Calculated properties

crystal & symmetry & functional & specific isochoric heat capacity c$_v$ at T = 298 K [J g⁻¹ K⁻¹] \\
\hline
monoclinic LaDy$_3$S$_6$ & P2$_1$/m, No. 11 & r2SCAN & 0.283 \\
tetragonal ordered Sr$_{0.5}$Ca$_{0.5}$S & P4/nmm, No. 129 & r²SCAN+rVV10 & 0.485 \\
rhombohedral Sr$_6$YCr(BO$_3$)$_6$ & R$\bar{3}$, No. 148 & r²SCAN+U & 0.528 \\
tetragonal Bi$_2$Cu$_2$O$_2$SeS & P4mm, No. 99 & r2SCAN & 0.267 \\